amorphous Si3N4 with 4.3 NH2 and 4.3 NH per nm², reaction [C4H10O3Si]H* + HfCp(NMe2)3 → [C4H10O3Si]Hf(C5H5)(NMe2)2* + HNMe2 (HfCp(NMe2)3 = (cyclopentadienyl)tris(dimethylamido)hafnium) at a full inhibitor layer of butyltrihydroxysilane (bound by Si(nBu)(OH)3 + NH2* → SiC4H11O3* + NH3; 3.4 per nm²), less one molecule per cell,, 1.16 nm² cell by r2SCAN+rVV10 (remark: not checked against measurements; its edge-sharing tetrahedra may be unusually reactive; one patch of a glass that a learned potential made; the reference layer relaxed to a lower form; the slab has a lower form) -> transition-state energy relative to the separated reactants -1.11 eV, barrier height measured from the adsorbed state 0.02 eV, reaction energy to the adsorbed products, relative to the separated reactants -1.87 eV, reaction energy including product desorption, relative to the separated reactants -1.46 eV
bare NiO(100), etch step CHF3(g) → CHF2 (near the surface, with no covalent bond to it) + F (on 1 Ni) (CHF3 breaking its C-F bond), 1.38 nm² cell by r2SCAN+rVV10 (remark: its electronic state is in doubt; no Hubbard U) -> Bader charge on the reacting Ni atom in the transition state 1.35 e, Bader charge on the reacting O atom in the transition state -1.23 e, Bader charge on the reacting C atom in the transition state 1.37 e, Bader charge on the reacting F atom in the transition state -0.73 e
Si(100)-(2×1) with the dangling bond of each dimer atom saturated by H, band of the skeletal bend at N bonded to two C and Hf (mixed with the skeletal bend at Hf bonded to five C, two N and Si; motion of the slab's own bonds; 2 modes per cell) at the reacting site after the step Si-H* + HfCp(NMe2)3 → Si-Hf(C5H5)(NMe2)2* + HNMe2, 1.2 nm² cell by r2SCAN+rVV10 (remark: the product may have lower forms; less sure, as it couples to atoms that were held) -> lower end of the band's harmonic frequency range 312 cm-1, highest harmonic frequency in the band 341 cm-1
gaseous TiBr, name: titanium monobromide by ωB97M-V//ωB97X-D3(BJ) -> vertical ionisation energy (VIE) 6.95 eV
reaction Co(tmeda)Cl2* + SiI3* → Co(tmeda)Cl* + SiClI3* on Si-terminated CoSi2(111), tmeda: tetramethylethylenediamine by harmonic transition-state theory on rev-vdW-DF2 (remark: this method missed its lab check on barriers; close to its periodic image, so may depend on the cell's size; the path may rise further; the barrier may be far too high, as the path may not begin at the reactant's lowest pose; only an estimate, as no saddle converged) -> 200 °C forward rate constant per site at unit coverages, log10(k/s⁻¹) -3.9, 300 °C forward rate constant per site at unit coverages, log10(k/s⁻¹) -1.2, 400 °C forward rate constant per site at unit coverages, log10(k/s⁻¹) 0.6, log10 of the reverse reaction rate per site in s⁻¹ at unit coverages and 300 °C 1.6
an isolated pair of neutral Mg and Ca atoms, lowest electronic state found, spin-unrestricted by scalar-relativistic PBE0 (remark: unlike r2SCAN's) -> net unpaired electron count at an internuclear distance of 0.125 Å 0.00, net unpaired electron count at an internuclear distance of 0.8 Å 2, net unpaired electron count at an internuclear distance of 0.9 Å 2, net unpaired electron count at an internuclear distance of 1 Å 2, net unpaired electron count at an internuclear distance of 2.2 Å 2, net unpaired electron count at an internuclear distance of 2.8 Å 0.00
first transition state in the aqueous cleavage of the Si-C bond of SiF3-CH2SiH3 (a cluster model of SiC or SiCO) by HF, 3 further explicit waters, etchant at 1 mol/L, associative path; at this point: Si-F forms and H transfer by B3LYP-D4/C-PCM -> Si–C distance to the leaving group 1.830 Å, magnitude of the imaginary wavenumber 213 cm-1, length of the forming Si–F bond 2.340 Å, bond angle between the attacking and departing groups 83 deg
amorphous SiO2 surface bearing 4.1 OH groups per nm², reaction Mo(cht)(CO)3 → Mo(cht)(CO)2* + CO (Mo(cht)(CO)3 = tricarbonyl(cycloheptatriene)molybdenum) at a full inhibitor layer of bis(dimethylamino)dimethylsilane (bound by SiMe2(NMe2)2 + H* → SiC4H12N* + C2H7N; 2.1 per nm²), less one molecule per cell,, 1.45 nm² cell, gas at 10 Pa by transition-state theory on HSE06-D3(BJ)//r2SCAN+rVV10 (remark: not checked against measurements; one patch of a glass that a learned potential made; the reference layer relaxed to a lower form; the separated products may be too high; the slab has a lower form; with estimated vibrations) -> activation energy from the local Arrhenius slope for gaseous product desorption at 250 °C 0.52 eV, lg(k_des/s⁻¹) for gaseous product desorption, T = 250 °C 8.6